{"compound": "layered hexagonal ZnO alloyed with Na and Al (4.17% and 4.17% of the cation sublattice, respectively), flat layers imposed", "system": "relaxed lattice parameters and positions (zero stress), one Zn₄₄Na₂Al₂O₄₈ SQS, no configurational averaging", "method": "r2SCAN+rVV10", "average volume per cation [Å3]": 22.37, "c-to-a ratio": 1.294}
{"compound": "bare GaN(10-10)", "system": "surface Ga atom (bonded to H and 3 N; 0.2 Å above the adsorbate-free surface's top heavy atom) beside reacted SiH4 (split into SiH3 (on N) and H (on Ga)), coverage 1.01 per nm²", "method": "HSE06 ΔSCF on r2SCAN+rVV10 geometries", "remark": "its lab check passed, but had no case like this; other products may be lower", "ΔEB(Ga 2p3/2) relative to the substrate line [eV]": 0.45}
{"compound": "diamond cubic Si", "space_group": "Fd-3m, #227", "system": "(Fᵢ–Sn_Si) defect complex, total magnetization (μB): 0 for q = +1, 1 for q = 0, metastable minimum for q = +1", "method": "DD-r2SCAN", "remark": "it has rearranged away from the named sites; one charge is never the lowest (negative U); the pair isn't bound at some charges", "total mass-weighted distortion ΔQ (+1/0) [amu^½ Å]": 3.60, "maximum atomic displacement between charge states +1 and 0 [Å]": 0.55}
{"compound": "ligand redistribution SiF₄(g) + TiCl₄(g) → SiClF₃(g) + TiCl₃F(g)", "method": "ωB97M-V//ωB97X-D3(BJ)", "remark": "not checked against measurements", "enthalpy of the singlet transition state relative to the separated reactants at 298 K [kJ mol⁻¹]": 87.9}
{"compound": "clean beta-phase Si₃N₄(0001) substrate after Si₂Cl₆ adsorption", "system": "coverage 0.67 per nm², reacted: split into Si2Cl4 (on N and Si) and 2 × Cl (on Si), 3 Si-Cl bonds opened and 1 Si-Cl bond formed", "method": "HSE06-D3//r2SCAN+rVV10", "remark": "not checked against measurements; the surface is metastable, as it has a lower form; other products may be lower", "E_ads for reactive adsorption from the gas phase (negative if exothermic) [eV]": -8.05}
{"compound": "amorphous InGaZnO4", "system": "reaction Zn-O + NH3 → Zn-NH2 + H-O of one molecule with one Zn-O bond, at one 1.97 Å bond picked as typical, with the attacked Zn bonded to 5 O, and the leaving O to 1 Ga, 1 Zn and 1 In at angles of 99° and 126° to the bond", "method": "r2SCAN+rVV10", "remark": "a learned potential made the glass; other bonds change too", "zero-point shift in the energy of the molecular precursor state at the bond (free gas and empty glass as reference) [eV]": 0.13}
{"compound": "α-cristobalite SiO2(101) with 4.9 single silanols per nm²", "system": "reaction O-AlMe2* + iPrOH → O-AlMe(OiPr)* + CH4 (co-reactant's ligand exchange; following O-H* + AlMe3 → O-AlMe2* + CH4; the grafted Al is bonded to one O and one OH of the surface), 1.63 nm² cell", "method": "transition-state theory on r2SCAN+rVV10", "remark": "this method missed its lab check on barriers", "log10 surface reaction rate constant (s⁻¹, from the adsorbed state, 100 °C)": 3.1, "log10 surface reaction rate constant (s⁻¹, from the adsorbed state, 200 °C)": 5.2, "log10 surface reaction rate constant (s⁻¹, from the adsorbed state, 300 °C)": 6.5, "log10 surface reaction rate constant (s⁻¹, from the adsorbed state, 400 °C)": 7.4}
{"compound": "initially bare amorphous HfO2, then modified (added HF: 0.8 per nm²)", "system": "recoil ejection of F from the surface, kick along the outward normal to the F atom, which has 1 F-Hf bond to the surface and lies 0.21 Å below the highest atom, 1.19 nm² cell at 0 K, one trajectory after a recoil of 7.94 eV", "method": "r2SCAN molecular dynamics", "remark": "the fragment may still share charge with the slab where its flight was stopped; a learned potential made the glass", "potential energy change at 6.2 fs [eV]": 1.44, "potential energy change at 13.25 fs [eV]": 3.06, "potential energy change at 19.95 fs [eV]": 4.00, "potential energy change at 28.84 fs [eV]": 4.83, "potential energy change at 37.84 fs [eV]": 5.34, "potential energy change at 48.34 fs [eV]": 5.64}
{"compound": "reaction Co(tmeda)Cl2* → Co(CH3N(CH3)CH2CHN(CH3)CH3)Cl2* + H* on Si-terminated CoSi2(111) precovered with 8.1 H per nm²", "system": "1.49 nm² cell, tmeda: tetramethylethylenediamine", "method": "r2SCAN+rVV10//rev-vdW-DF2", "remark": "the same calculation in rev-vdW-DF2 missed its lab check on clean surfaces' barriers; the layer has a lower arrangement that the search missed; the barrier may be too low, as DFT didn't follow the whole path; the clean surface was searched harder than the layer; the clean surface's value is doubtful", "ΔETS relative to the clean surface (gas-phase reference for both) [eV]": 0.74}
{"compound": "interstitially incorporated O₂ molecule in amorphous indium-gallium oxide (In:Ga molar ratio of 3:1)", "system": "average over sites adjacent to voids", "method": "HSE06", "remark": "a learned potential made the glass; not checked against measurements, and a related check on crystals missed", "effective correlation energy U_eff [eV]": 0.32}
{"compound": "reaction Ni(Me-amd)2* → Ni(Me-amd)* + Me-amd* on Al/Ni-terminated NiAl(110) precovered with 11.0 H per nm²", "system": "1.64 nm² cell, Me-amd: N,N'-dimethylacetamidinate", "method": "rev-vdW-DF2", "remark": "this method missed its lab check on clean surfaces' barriers; the barrier may be far too high, as the path may not begin at the reactant's lowest pose; it binds differently on the clean surface", "ΔETS relative to the clean surface (gas-phase reference for both) [eV]": 0.91}
{"compound": "4H-SiC", "system": "point defect Re_Si, 4H polytype, charge 0, spin 1/2, on the hexagonal site of Si, about Cs symmetry, nucleus: Si with 4 C at 1.88 to 1.90 Å, 3.1 Å from the atom with the most spin, mean of 2 alike", "method": "HSE06", "remark": "a mean over unlike nuclei or directions; the isotropic part lacks core polarization", "isotropic part of the ²⁹Si hyperfine tensor [MHz]": -44.4, "A_dip(²⁹Si) (A∥ = A_iso + 2A_dip) [MHz]": -3.74}
{"compound": "alpha-Al₂O₃", "space_group": "R-3c, #167", "system": "(Zr_Al–F_O) defect complex, charge +1, spin 1/2, about C1 symmetry, nucleus: O with 4 Al at 1.89 to 2.02 Å, 3.04 Å from the atom with the most spin", "method": "HSE06", "¹⁷O hyperfine coupling (Axx + Ayy + Azz)/3 [MHz]": -11.9, "anisotropic part b of the ¹⁷O hyperfine interaction (A∥ = a_iso + 2b) [MHz]": -1.30, "eQV_zz/h at the ¹⁷O nucleus [MHz]": 2.51, "electric field gradient asymmetry parameter": 0.15, "site spin magnetisation (Voronoi-cell integration) [electrons]": 0.012, "site-projected net spin of s character (PAW sphere) [electrons]": 0.001}
{"compound": "first intermediate in the aqueous cleavage of the Si-O bond of SiF3-OTi(OH)3 (a cluster model of a silicate of Ti) by HF", "system": "3 further explicit waters, etchant at 1 mol/L, associative path; at this point: adduct", "method": "B3LYP-D4/C-PCM", "Si–O distance to the leaving group [Å]": 1.643}
{"compound": "short-circuited Mo(110)/Pca2_1-ZrO₂(001)/Mo(110) heterostructure", "system": "8 cation planes thick, bcc Mo strained to fit the film, abrupt single-domain model, polarization counted from cubic fluorite, with 1/2 O removed and 1/2 F added for each outermost cation at its top interface, polarized away from the top interface", "method": "TASK on r2SCAN+rVV10 geometries", "remark": "not checked against measurements", "normal component of the electric field within the film (negative if directed against the polarisation) [MV/cm]": 0.4}
{"compound": "Ti₅Si₃", "space_group": "P6₃/mcm, #193", "system": "point defect Ca_Si", "method": "optB86b-vdW on r2SCAN geometries", "remark": "not checked against measurements", "solution energy of Ca relative to bulk Ca and bulk Si [eV]": 5.79}
{"compound": "clean rutile SnO₂(110) slab", "system": "ordered monolayer of the sulfonic acid C10H5F17O3S (R-SO3H → RSO3* + H*, R = 1H,1H,2H,2H-perfluorodecyl, H* on a surface anion), coverage 1.86 molecules nm⁻², 2 per surface cell", "method": "r2SCAN+rVV10 on rev-vdW-DF2 geometries", "remark": "not checked against measurements; sensitive to the slab's thickness", "reaction energy per molecule relative to the uncoated surface and gas-phase molecules (negative = favorable) [eV]": -4.24}
{"compound": "single magnesium adatom at an A-type step, with its square microfacet, on Re(0001)", "method": "transition-state theory on r2SCAN+rVV10", "remark": "this method missed its lab check on barriers; only a scale, as the barrier is under 3 kT", "k_terrace per path for hopping (T = 100 °C) [s⁻¹]": 2.1e+11, "k_terrace per path for hopping (T = 250 °C) [s⁻¹]": 4.4e+11, "k_terrace per path for hopping (T = 400 °C) [s⁻¹]": 6.5e+11}
{"compound": "monoclinic ZrO₂", "system": "(Y_Zr–Ge_Zr) defect complex, charge -1, atom: Y with 7 O at 2.17 to 2.40 Å, part of the defect", "method": "r2SCAN ΔSCF", "remark": "such values missed their lab check, which had only other elements", "Y 3d binding energy minus that of yttrium substituting for zirconium in charge state -1 [eV]": 0.30, "initial-state term of ΔEB(Y 3d) (reference: Y on the Zr site, defect charge -1) [eV]": 0.31, "core-hole screening contribution to the Y 3d binding-energy shift with respect to substitutional Y_Zr with charge -1 [eV]": -0.01}
{"compound": "aqueous [Fe(NO3)(OH)(H2O)4]", "system": "octahedral, quintet, ligand bound by 1 O; ligand, in any protonation state: nitrate", "method": "ωB97M-V/SMD//B3LYP-D4 with no outer waters", "Wiberg bond index (WBI) for Fe–O(ligand)": 0.12, "Wiberg index for the iron–hydroxide bond": 0.38, "lowest Fe–OH2 Wiberg bond index": 0.12, "largest Wiberg index between iron and any aqua ligand": 0.14}
{"compound": "zinc-blende GaAs", "space_group": "F-43m, #216", "system": "(Si_Ga–Be_Ga) defect complex, charge 0, Cs symmetry, local vibrational mode: the 3rd highest of 6", "method": "r2SCAN", "vibrational frequency in the harmonic approximation [cm⁻¹]": 436, "harmonic frequency calculated in the 64-atom host supercell with one k-point [cm⁻¹]": 428}
{"compound": "2H-phase MoSe₂ (P63/mmc) with 4.17% Zr-for-Mo substitution (dopant concentration 6.7×10²⁰ cm⁻³)", "system": "layered bulk crystal, periodic neutral dopants, pristine r2SCAN+rVV10 cell, no SOC", "method": "r2SCAN on r2SCAN+rVV10 geometries", "remark": "the same calculation in HSE06 missed its lab check", "computed host band gap change from the same number of free holes alone (jellium countercharge, no dopant atoms) [eV]": 0.014}
{"compound": "gas-phase protolysis SiH(N(CH3)2)(OH)2 + H2O → Si(N(CH3)2)(OH)3 + H2", "method": "transition-state theory with Eckart tunneling on r2SCAN-D4//ωB97X-D3(BJ)", "remark": "the same calculation in ωB97M-V missed its lab check on rates", "log10 of the high-pressure-limit rate constant (cm³ molecule⁻¹ s⁻¹) at 100 °C": -29.6, "log10 of the high-pressure-limit rate constant (cm³ molecule⁻¹ s⁻¹) at 200 °C": -26.5, "log10 of the high-pressure-limit rate constant (cm³ molecule⁻¹ s⁻¹) at 300 °C": -24.4, "log10 of the high-pressure-limit rate constant (cm³ molecule⁻¹ s⁻¹) at 400 °C": -22.9}
{"compound": "reaction Ni(tmeda)Cl2* → Ni(CH3N(CH2)CH2CH2N(CH3)CH3)Cl2* + H* on Ni/Si-terminated NiSi(111) precovered with 2.6 N(CH3)2 per nm²", "system": "1.54 nm² cell, tmeda: tetramethylethylenediamine", "method": "r2SCAN+rVV10//rev-vdW-DF2", "remark": "the same calculation in rev-vdW-DF2 missed its lab check on clean surfaces' barriers; an adsorbed state may be short-lived; the barrier may be too low, as DFT didn't follow the whole path; may be bound too weakly, as this method favours another spin", "Ea from the adsorbed reactant [eV]": 1.03}
{"compound": "wurtzite AlN", "space_group": "P6₃mc, #186", "system": "(Zn_Al–S_N) defect complex, charge +1, spin 1/2, about Cs symmetry, nucleus: S with 3 Al at 2.19 to 2.27 Å and 1 Zn at 2.23 Å, part of the defect, 3.22 Å from the atom with the most spin", "method": "PBEsol on HSE06 geometries", "remark": "the isotropic part lacks core polarization", "A_iso(³³S) [MHz]": 1.17, "anisotropic ³³S hyperfine parameter b (A∥ = a + 2b) [MHz]": 4.56}
{"compound": "indium zinc oxide (amorphous, 1 In per 5 Zn)", "system": "O atom (bonded to 1 In and 2 Zn; to 1 In and 3 Zn without the defect; 1.73 Å from the defect) at interstitial H (charge +1; as a hydroxyl; nearest metals Zn at 2.2 Å, Zn at 2.4 Å, Zn at 2.6 Å, Zn at 2.7 Å and In at 2.8 Å)", "method": "LAK on r2SCAN geometries", "remark": "such values missed their lab check; a learned potential made the glass", "¹⁷O QCC (C_Q) [MHz]": 3.15}
{"compound": "clean (110) face of InAs", "system": "reaction H2S(g) → SH* + H* (dissociative adsorption; SH goes to the In atom and H to the As atom) at two bonded surface atoms (bare In and bare As), slab model with a 1.57 nm² lateral cell", "method": "transition-state theory on rev-vdW-DF2//r2SCAN+rVV10", "remark": "r2SCAN+rVV10 missed its lab check on barriers", "lg(r/s⁻¹) per free surface site, gas → TS, 1 Torr, 400 °C": 0.4, "lg(r/s⁻¹) per free surface site, gas → TS, 1 Torr, 550 °C": 0.8, "lg(r/s⁻¹) per free surface site, gas → TS, 1 Torr, 700 °C": 1.2, "log10 k_ads→TS (k in s⁻¹) at 400 °C": 6.0, "log10 k_ads→TS (k in s⁻¹) at 550 °C": 7.3, "log10 k_ads→TS (k in s⁻¹) at 700 °C": 8.1}
{"compound": "In-Ga-Zn oxide (amorphous, 3:1:1 metal atomic ratio)", "system": "In atom (neighbours O at 2.02, 2.02, 2.13 and 2.17 Å; nearest metal Zn at 3.23 Å; 2.23 Å from the defect) at an O vacancy (charge +2; the missing O was bonded to 2 In and 2 Zn; nearest metals Zn at 2.1 Å, In at 2.2 Å, In at 2.4 Å, Zn at 3.1 Å and In at 3.8 Å)", "method": "r2SCAN", "remark": "not checked against measurements; a learned potential made the glass; without the cell's charged background, about 0.2 eV higher per unit of positive charge; with the core hole its sign may differ", "initial-state chemical shift of the In 1s binding energy from its mean in the defect-free film [eV]": 0.85, "initial-state In 1s core-level binding energy shift relative to the same atom in the defect-free structure [eV]": 0.70}
{"compound": "TaC", "space_group": "Fm-3m, #225", "system": "under (110)[1-10] shear, all other stress components relaxed", "method": "PBEsol", "remark": "the same calculation in r2SCAN missed its lab check; in r2SCAN an instability sets in before the peak", "ideal shear strength τ_max (first peak of true stress vs. strain) [GPa]": 40.7}
{"compound": "SiH₄ adsorbed on the Si-terminated TaSi₂(10-12) surface precovered with 11.8 Si atoms/nm²", "system": "slab area 1.53 × 10⁻¹⁴ cm² per cell", "method": "rev-vdW-DF2", "net charge of the adsorbed species by Bader analysis [e]": -0.04, "change in surface work function after adsorption [eV]": -0.03, "highest harmonic wavenumber of the adsorbate [cm⁻¹]": 2170}
{"compound": "AlSb", "space_group": "F-43m, #216", "system": "Al PKA, PKA bonded to 4 Sb, 144-atom supercell, 0 K, recoil along [0.34 0.92 -1], 49° from the direction to a bonded neighbor, impact parameter 1.1 Å relative to the Al atom 4.2 Å ahead", "method": "r2SCAN molecular dynamics", "remark": "not checked against measurements", "stored energy of the relaxed damage for a recoil energy of 7.57 eV [eV]": 4.64, "stored energy of the relaxed damage for a recoil energy of 8.29 eV [eV]": 4.65}
{"compound": "amorphous Ga-Zn oxide (Ga:Zn = 5:1)", "system": "Ga atom (bonded to 4 O; 3.44 Å from the defect) at interstitial H (charge -1; as a hydroxyl; nearest metals Ga at 2.4 Å, Ga at 2.6 Å, Zn at 2.7 Å, Ga at 3.0 Å and Ga at 3.2 Å)", "method": "HSE06 on r2SCAN geometries", "remark": "such values missed their lab check; a learned potential made the glass; metals trap two of the electrons; includes a lasting rearrangement of the glass", "⁷¹Ga QCC (C_Q) [MHz]": -18.9}